According to MACE-MPA-0 (machine-learned potential), Y8Ru2CoNi intermetallic (P422) has an E_f of -0.24 eV per atom.

According to SCAN+rVV10, MgIrZn intermetallic (Imma) (remark: doubtful: it includes the strain energy of another functional's geometry) has an E_f of -0.41 eV per atom.

According to PET-OMAD-S (machine-learned potential), LaAu3B (Pm-3m) has an E_f of -0.27 eV per atom.

At the DFT-PBEsol level, As2P2SiSnZn2 (P1) shows an E_f of -0.20 eV per atom.